DFT results

[r²SCAN] ordered Na0.5Li0.5BaNb2O6 (#139) (remark: doubtful: two programs disagree under PBEsol): shortest distance from Li to its first shell of neighbours = 2.680 Å, longest distance from Li to its first shell of neighbours = 2.921 Å
[HSE06+D3] Cd1 I3 Li1 (#12): shortest distance from Li to its first shell of neighbours = 2.837 Å, longest distance from Li to its first shell of neighbours = 3.087 Å